MoSeTe, sheet, +0.75% uniaxial strain in its plane, at right angles to a shortest lattice vector
functional: DFT-PBE
calculated band gap: 1.3 eV